Computed values

Task: estimate the r²SCAN result for an O atom (bonded to 1 In and 2 Zn; 3.43 Å from the defect) at an O vacancy (charge +2; the missing O was bonded to 2 Ga and 1 Zn; nearest metals Ga at 2.1 Å, Zn at 2.4 Å, Zn at 3.1 Å, Ga at 3.2 Å and Zn at 3.5 Å) in amorphous In-Ga-Zn-O (In:Ga:Zn = 1:1:2) (remark: such values missed their lab check; a learned potential made the glass).
Answer: quadrupole coupling C_Q of ¹⁷O 4.13 MHz and field-gradient asymmetry η 0.69

Task: estimate the r2SCAN+rVV10//rev-vdW-DF2 result for the splitting of adsorbed SiN into nitrogen and silicon adatoms on the aluminum-terminated (110) face of gamma-phase TiAl (remark: not checked against measurements; the slab's lower magnetic state isn't used).
Answer: reaction energy (each species adsorbed separately) -0.17 eV

Task: estimate the harmonic transition-state theory on r2SCAN+rVV10//rev-vdW-DF2 result for CH₂CHCH(a) → CH₂CHC(a) + H(a) on the Ir(111) facet (remark: the same calculation in rev-vdW-DF2 missed its lab check on barriers).
Answer: log10 of the forward rate constant in s⁻¹ (200 °C) 11.2, log10 of the forward rate constant in s⁻¹ (300 °C) 11.5, log10 of the forward rate constant in s⁻¹ (400 °C) 11.8 and log10 of the backward rate constant in s⁻¹ (300 °C, per site at unit coverages) 8.5

Task: estimate the HSE06 ΔSCF on r2SCAN+rVV10 geometries result for a Ti atom (bonded to 4 Cl, and to 2 N of the surface) of intact adsorbed TiCl4 on pristine AlN (10-10) facet (surface coverage 1.08 nm⁻²) (remark: not checked against measurements; partly dissociated, with a bond stretched by over 18%; less sure, as electrons probably drifted into a level that the hole pulls down; less sure for a transition metal in a compound).
Answer: core-level Ti 2p3/2 binding-energy shift (relative to Ti bonded to 4 Cl in gaseous TiCl4) -2.68 eV

Q: What does HSE06 give for Y-doped wurtzite AlN (16.7% of cations replaced), dopants in full columns along [0001] (Al₄₀Y₈N₄₈ cell at its equilibrium lattice parameters) (remark: not checked against measurements)?
A: The lattice constant a is 3.226 Å and the lattice constant c is 5.053 Å.

Q: What does harmonic transition-state theory on optB88-vdW//rev-vdW-DF2 give for the reaction Rh(Cp)* + O* → Rh* + cyclo[CH(O)CHCHCHCH]* on Rh(211) (remark: the same calculation in rev-vdW-DF2 missed its lab check on barriers; the saddle is only one stage's, and another may be higher; a much lower path may exist; DFT didn't follow the whole path)?
A: The log10 of the forward rate constant in s⁻¹ (200 °C, per site at unit coverages) is -10.6, the log10 of the forward rate constant in s⁻¹ (300 °C, per site at unit coverages) is -6.4, the log10 of the forward rate constant in s⁻¹ (400 °C, per site at unit coverages) is -3.5 and the log10 of the backward rate constant in s⁻¹ (300 °C, per site at unit coverages) is 3.2.

Task: estimate the PBE0-D3(BJ)//ωB97X-D3(BJ) result for the gas-phase dissociative ionization e⁻ + HfCp2(OH)2 → HfCp(OH)2 + Cp⁺ + 2 e⁻ (remark: not checked against measurements).
Answer: thermochemical threshold energy at 0 K 11.82 eV

Task: estimate the CCSD(T)//ωB97X-D3(BJ) result for Y(SH)₂ → Y(SH) + SH (gas phase) (remark: not checked against measurements).
Answer: bond dissociation energy at 0 K 3.48 eV

Q: What does LAK on r2SCAN geometries give for an O atom (neighbours Ga at 1.91 Å (which has 4 O), Zn at 1.94 Å (3 O), Zn at 2.02 Å (3 O), Zn at 2.21 Å (6 O); 3.03 Å from the defect) at an O vacancy (charge 0; the missing O was bonded to 1 In, 1 Ga and 2 Zn; nearest metals Ga at 1.5 Å, In at 1.9 Å, Zn at 2.2 Å, Zn at 2.5 Å and In at 3.5 Å) in non-crystalline InGaZnO₄ formed by cooling at 270 kelvin per picosecond (remark: such values missed their lab check; a learned potential made the glass; the sign means little, as η is near 1)?
A: The quadrupole coupling C_Q of ¹⁷O is 2.55 MHz and the field-gradient asymmetry η is 0.95.

Task: estimate the HSE06 ΔSCF on r2SCAN+rVV10 geometries result for a surface O atom (bonded to 2 Al, and to Nb of the adsorbate; 0.3 Å above the adsorbate-free surface's top heavy atom) beside reacted NbCl5 (split into Cl4Nb (on Al and O) and Cl (on Al)) on bare α-Al2O3(0001) (coverage 0.73 per nm²) (remark: its lab check passed, but had no case like this; other products may be lower).
Answer: core-level O 1s binding energy (from the vacuum level of the adsorbate-free surface, calibrated to one measured line) 536.39 eV and core-level O 1s binding-energy shift (relative to the substrate's own line) 1.15 eV

Q: What does HSE06 give for a near-interface Ge dangling bond backed by three Ge, SiO₂ on Ge(001) (0.7 Å into the Ge from interface 1, total charge +1, reaction: Ge-H + H on an anion → bare Ge + H2) (remark: one path at one site in one model; the reactants have a lower arrangement; not checked against measurements)?
A: The forward barrier is 0.64 eV and the reaction energy (final less initial state) is 0.33 eV.

Q: What does optB86b-vdW on r2SCAN geometries give for Ni(N) in Nb₂N [No. 162] (most stable of the symmetry-inequivalent sites, chemical-potential limits from the pure elements or the onset of spontaneous vacancies, other compounds neglected) (remark: not checked against measurements)?
A: The solution energy (Nb-rich, Ni from bulk Ni) is 2.31 eV and the solution energy (N-rich, Ni from bulk Ni) is 5.46 eV.

Task: estimate the r2SCAN+rVV10 result for the reaction HfCl4 → HfCl3* + Cl* (opening one of the surface's Si-O bonds) on dried amorphous SiO2, with strained, exposed Si and 1.4 free OH per nm² (1.45 nm² cell) (remark: one patch of a glass that a learned potential made; the slab has a lower form).
Answer: Hf-O distance at the transition state (a bond that the reaction forms) 1.95 Å, Cl-Si distance at the transition state (a bond that the reaction forms) 2.91 Å, Hf-Cl distance at the transition state (a bond that the reaction breaks) 2.45 Å, O-Si distance at the transition state (a bond that the reaction breaks) 3.19 Å, lower bound on the transition state's imaginary frequency 162 cm-1 and zero-point correction to the transition-state energy (relative to the separated reactants) 0.00 eV

Task: estimate the r²SCAN result for polar orthorhombic ZrO₂ whose cation sites are 6.25% Al and 6.25% Gd, with 3.12% of the O sites vacant to compensate (unstressed, one Zr₂₈Al₂Gd₂O₆₂ special quasi-random structure, single-domain, long axis labelled 1, positive 3 along the polarization relative to the fluorite parent phase) (remark: not checked against measurements; a more distorted form of the stress-free polar phase is lower).
Answer: elastic constant C11 278 GPa, elastic constant C22 354 GPa, elastic constant C33 339 GPa, elastic constant C23 119 GPa, elastic constant C13 90 GPa and elastic constant C12 118 GPa

Q: What does RPBE give for Cu [No. 225] (constant hydrostatic P = 8 GPa, tension ∥ [100], other σ_ij relaxed, σ and ε referenced to the state under P alone) (remark: past the first instability in r2SCAN)?
A: The true tensile stress (at 10% tensile strain) is 10.6 GPa, the true tensile stress (at 12.5% tensile strain) is 13.4 GPa, the true tensile stress (at 15% tensile strain) is 16.2 GPa, the true tensile stress (at 17.5% tensile strain) is 18.9 GPa, the true tensile stress (at 20% tensile strain) is 21.3 GPa and the true tensile stress (at 22.5% tensile strain) is 23.4 GPa.

Task: estimate the RPBE result for SnTi₂C MAX phase (remark: not checked against measurements).
Answer: ballistic conductance per area (across the (0001) plane) 0.306 ×10¹⁵ S/m², ballistic conductance per area (across the (10-10) plane) 0.622 ×10¹⁵ S/m², ballistic conductance per area (across the (11-20) plane) 0.622 ×10¹⁵ S/m², ballistic conductance per area (across the (10-11) plane) 0.624 ×10¹⁵ S/m² and ballistic conductance per area (mean over all planes) 0.553 ×10¹⁵ S/m²

Task: estimate the PBE0-D3(BJ)//ωB97X-D3(BJ) result for the gas-phase dissociative electron attachment e⁻ + SiHF3 → SiF3⁻ + H (remark: not checked against measurements).
Answer: thermochemical threshold energy at 0 K 1.75 eV

Task: estimate the B3LYP-D4/C-PCM result for the first transition state for Si-N bond cleavage in the silicon nitride cluster model Si(NH₂)F₂-N(SiH₃)₂ by HF in water (3 further explicit waters, etchant at 1 mol/L, associative path; at this point: Si-F forms and 4 H transfers).
Answer: Si-N distance (bond to the leaving group) 1.708 Å, magnitude of the imaginary frequency 161 cm-1, Si-F distance (forming bond) 2.371 Å and angle between the forming bond and the bond to the leaving group 82 degrees

Task: estimate the r²SCAN result for wurtzite Al₀.₇₅Sc₀.₂₅N with 8.33% Mg and 8.33% Ti on the cation sublattice (relaxed lattice parameters and positions (zero stress), one Al₂₈Sc₁₂Ti₄Mg₄N₄₈ SQS, no configurational averaging) (remark: not checked against measurements).
Answer: lattice constant a 3.272 Å and lattice constant c 4.998 Å

Q: What does LDA give for CuInP₂S₆-structured CuInP₂S₆ in the monolayer limit (initially polar structure relaxed under +1% biaxial strain, P pointing up) (remark: not checked against measurements)?
A: The lattice constant is 6.045 Å, the thickness between its outer atomic planes is 3.31 Å, the out-of-plane 2D polarization (positive upward) is 3.580 pC/m, the electrostatic potential step (vacuum above minus below) is 0.404 V and the mean in-plane 2D stress (positive if tensile) is 0.95 N/m.

Task: estimate the rev-vdW-DF2 result for the reaction IrCl(CO)2* → Ir(CO)2* + Cl* on Al/Ir-terminated IrAl(110) (remark: this method puts whole depositions too far uphill).
Answer: reaction energy (each species adsorbed separately) -0.34 eV

Q: What does r2SCAN+rVV10 give for one triplet O2 molecule in amorphous SiOCN with 11 at.% H (Si₄₀O₄₀N₁₈C₁₀H₁₄ model) (most favorable site in one cell, center to nearest glass atom 2.8 Å before insertion, shortest contact after insertion 2.66 Å for O–H) (remark: not checked against measurements; the glass is a bond-switching model; the search can miss sites where the gas takes an electron or reacts)?
A: The solution energy (from the free gas, negative if bound) is -0.31 eV and the zero-point correction to the solution energy is 0.02 eV.

Task: estimate the r2SCAN + Kubo-Greenwood on PBEsol geometries result for amorphous-phase Ta₄₅Al₃₀C₂₅ (generated by the melt-quench method, ionic motion neglected) (remark: this method missed its lab check on glasses; some light atoms bonded to each other; a learned potential made the glass).
Answer: residual resistivity 209 μΩ cm

Task: estimate the r2SCAN on HSE06 geometries result for Sn(Zn) in wurtzite ZnO (charge +1, spin 1/2, about C3v symmetry, nucleus: O with 1 Sn at 2.02 Å and 3 Zn at 2.04 Å, 2.02 Å from the atom with the most spin, mean of 4 alike) (remark: probably depends on the cell's size; in a test radical the isotropic part was over 25% off the all-electron value).
Answer: isotropic ¹⁷O hyperfine coupling a -105 MHz and axial ¹⁷O hyperfine coupling b (A∥ = a + 2b) -7.07 MHz

Q: What does GGA-PBEsol give for the P21/c monoclinic phase of Hf₀.₅Zr₀.₅O₂ with Ge dopants occupying 18.8% of cation sites (relaxed lattice parameters and positions (zero stress), one Hf₁₃Zr₁₃Ge₆O₆₄ SQS, no configurational averaging)?
A: The mean static permittivity (at fixed strain) is 19.2, the lowest principal static permittivity (at fixed strain) is 16.5, the middle principal static permittivity (at fixed strain) is 19.6 and the highest principal static permittivity (at fixed strain) is 21.5.

Task: estimate the PBEsol on r2SCAN geometries result for a primary knock-on oxygen atom in HfO₂ (monoclinic baddeleyite structure, axes a < b < c, β = 99°, bonded to 3 Hf, 192-atom cell at 0 K, kicked along [-1 -0.35 0.36], 68° from pointing at a bonded neighbour, on a line that passes 0.8 Å from the Hf atom 3.5 Å ahead, one trajectory after a recoil of 35.7 eV) (remark: not checked against measurements).
Answer: energy stored in the relaxed damage 4.85 eV

Q: What does PBEsol ΔSCF on r2SCAN+rVV10 geometries give for an F atom (bonded to Ti; F-Ti 1.76 Å) of intact adsorbed TiF4 on clean Si-Co-Si trilayer-terminated CoSi₂(111) (surface coverage 0.91 nm⁻²) (remark: not checked against measurements)?
A: The core-level F 1s binding-energy shift (relative to F bonded to Ti in gaseous TiF4, after adding the adsorbate-free surface's work function) is -3.06 eV.

Task: estimate the rev-vdW-DF2 result for solid Ni(C12H28NP2Se)2 (C12H28NP2Se has SMILES CC(C)P(N=P([Se-])(C(C)C)C(C)C)C(C)C) (molecular crystal, SG P21/c, 2 f.u./primitive cell) (remark: this method missed its lab check on differences between like compounds; probably too high, as the crystal has no thermal expansion or disorder).
Answer: sublimation entropy at 298 K and 1 bar 283 J/(mol K)

Q: What does harmonic transition-state theory on RPBE//rev-vdW-DF2 give for Al(C₂H₅)₂(acac)* decomposition to Al(C₂H₅)₂* and acac* over Al/Sc-terminated Al₃Sc(111) (acac: acetylacetonate) (remark: DFT didn't follow the whole path; the reactant is unbound in this method, so this means little)?
A: The log10 of the forward rate constant in s⁻¹ (200 °C) is 9.0, the log10 of the forward rate constant in s⁻¹ (300 °C) is 9.7 and the log10 of the forward rate constant in s⁻¹ (400 °C) is 10.3.

Task: estimate the r2SCAN+rVV10 result for wurtzite Al₀.₆₇Sc₀.₃₃N doped with 8.33% Ga on the cation sites ((0001) epitaxial film, -2% biaxial strain, alloy modeled by one Al₂₈Sc₁₆Ga₄N₄₈ SQS).
Answer: mean Born effective charge of N (perpendicular to c) -2.76 e and mean Born effective charge of N (along c) -2.89 e

Q: What does transition-state theory on HSE06-D3(BJ)//r2SCAN+rVV10 give for the reaction [C5H7O2]* + Hf(OtBu)4 → OtBu* + [C5H7O2]Hf(OtBu)3 (Hf(OtBu)4 = tetrakis(tert-butoxo)hafnium) at a full inhibitor layer of acetylacetone (enol) (bound by Hacac + NH2* → C5H7O2* + NH3; 3.4 per nm²) on a-Si₃N₄ with 4.3 NH₂/nm² and 4.3 NH/nm² (1.16 nm² surface unit cell, gas-phase pressure of 10 Pa) (remark: not checked against measurements; crowded by its periodic images; from a constrained structure, not a true saddle; its edge-sharing tetrahedra may be unusually reactive; one patch of a glass that a learned potential made; the slab has a lower form; with estimated vibrations)?
A: The Arrhenius activation energy of the reaction from the adsorbed state (250 °C) is 7.48 eV and the log10 of the rate constant of the reaction from the adsorbed state in s⁻¹ (250 °C) is -62.1.

Q: What does r2SCAN+rVV10 give for the reaction GeH4(g) + H* → GeH3* + H2(g) (exchange with a surface group; the two bonds swap partners) at a surface Si atom on H/Si(001)-(2×1) with ε∥ = −3.0% (2.22 nm² supercell) (remark: not checked against measurements)?
A: The adsorption energy before reaction (negative if bound) is -0.16 eV, the reaction energy (from the separated reactants to the separated products) is -0.29 eV, the reaction energy (from the separated reactants to the adsorbed products, before desorption) is -0.33 eV and the desorption energy of the gaseous product is 0.04 eV.